First-principles data

formula; space group; case; functional; distance between B and its nearest neighbor P in the 0 charge state [Å]; boron displacement from the lattice site in the 0 charge state [Å]
Ga3AlP4; P-43m; B on Ga's site, an ordered alloy; DD-RSH-CAM; 2.06; 0.01